Simulation summary

crystal  symmetry  system  method  result  measured
tetragonal Li2B4O7  I41cd  -  r²SCANh  bulk modulus B0 42 GPa  -
orthorhombic ZnGeN2  Pna21  structure relaxed at the r²SCAN level  an optimally tuned hybrid with spin-orbit coupling  calculated band gap 3.54 eV  band gap = 3.3 eV (orthorhombic)